According to r²SCAN+rVV10, C20H10F6 (C2/c) has an average volume of carbon atoms by Bader partitioning of 9.9 Å^3, an average volume of hydrogen atoms by Bader partitioning of 6.8 Å^3 and an average volume of fluorine atoms by Bader partitioning of 15.5 Å^3.
At the r²SCAN+rVV10 level, C12H16Cu2N8 (Fdd2) shows an average volume of copper atoms by Bader partitioning of 14.3 Å^3, an average volume of carbon atoms by Bader partitioning of 9.4 Å^3, an average volume of nitrogen atoms by Bader partitioning of 14.0 Å^3 and an average volume of hydrogen atoms by Bader partitioning of 6.3 Å^3.